isolated slab with 12 metal-atom layers built from bulk P21/c HfO2 in the (101) orientation, bare surfaces / r²SCAN+rVV10 (remark: not checked against measurements) / surface energy (mean of both faces) 2.1 J/m2 / energy relative to the bulk monoclinic (P21/c) phase 452.2 meV per cation / magnitude of the difference between its faces' vacuum levels 0.01 eV
a free-standing (100) film of 8 cation layers cut from tetragonal (P42/nmc) Hf0.5Zr0.5O2, indexed on a 3.6 × 3.6 × 5.2 Å cell, Hf and Zr in alternate planes, with 3 × (O replaced by NH) on each face per 37 Å² cell / one-shot HSE06 on r²SCAN+rVV10 orbitals and geometries (remark: not checked against measurements; it may have no barrier to the lower form; only metastable) / surface energy (mean of both faces, relative to the crystal and free NH3 and H2O at 0 K) 2.6 J/m2 / energy relative to the bulk monoclinic (P21/c) phase and free NH3 and H2O at 0 K 878.9 meV per cation
Pca2_1 ZrO2 (010) slab in vacuum (6 cation layers), polar axis along c, 2 NH3 adsorbed on each surface per 27 Å² cell / LDA on r²SCAN+rVV10 geometries (remark: not checked against measurements) / surface energy (mean of both faces, relative to the crystal and free NH3 at 0 K) 0.3 J/m2 / energy relative to the bulk monoclinic (P21/c) phase and free NH3 at 0 K 119.7 meV per cation / energy of the crystal that it was cut from relative to the bulk monoclinic (P21/c) phase 40.1 meV per cation / energy change from the bare film (per NH3 taken up, negative if favorable) -1.376 eV